Simulation summary

Zr2HfPb3Se9 (P3m1), at 2 GPa | B3LYP | calculated band gap: 1.18 eV